Computed values

PBEsol+DMFT run on Co₁₀Cu₄TaV in Cmmm, No. 65 finished: largest lasting moment of a d shell in the paramagnet = 0.652 μB, largest instantaneous moment of a d shell = 1.891 μB, mass enhancement of the quasiparticles = 1.976
PBEsol+DMFT run on MnGa in R-3m finished: largest lasting moment of a d shell in the paramagnet = 2.936 μB, largest instantaneous moment of a d shell = 3.250 μB
PBEsol+DMFT run on GeNiO₃(112̄0) in R3̄, No. 148, 7.4 Å slab finished: largest lasting moment of a d shell in the paramagnet = 1.918 μB, largest instantaneous moment of a d shell = 1.945 μB
PBEsol+DMFT run on K₂PdS₂ in Pbam, No. 55 finished: largest lasting moment of a d shell in the paramagnet = 0.000 μB, largest instantaneous moment of a d shell = 0.790 μB
PBEsol+DMFT run on L12 FeNi₃(311), 5.3 Å slab finished: largest lasting moment of a d shell in the paramagnet = 2.799 μB, largest instantaneous moment of a d shell = 2.920 μB
PBEsol+DMFT run on AlCNb in P4/nmm, No. 129 finished: largest lasting moment of a d shell in the paramagnet = 0.068 μB, largest instantaneous moment of a d shell = 1.671 μB, mass enhancement of the quasiparticles = 1.043
PBEsol+DMFT run on BaFe₂Si₂(101) in I4/mmm, No. 139, 11.4 Å slab (remark: doubtful: the result may owe much to the strain of another method's geometry) finished: largest lasting moment of a d shell in the paramagnet = 1.663 μB, largest instantaneous moment of a d shell = 2.150 μB
PBEsol+DMFT run on La3Cr2N6 in I4/mmm, (101) surface, 3.7 Å film finished: largest lasting moment of a d shell in the paramagnet = 1.340 μB, largest instantaneous moment of a d shell = 2.110 μB